Within optB88-vdW, NbW2S4Se2 in Cm is found to have a near-Fermi-level density of states (DOS, window half-width ≈ 0.4 eV) of 0.319 states/eV per atom. The (100) surface of ZrTiN2 in Pmmn (4.6 Å film) was studied in PET-OMat-S (machine-learned potential), where its surface formation energy equals 2.12 J m-2.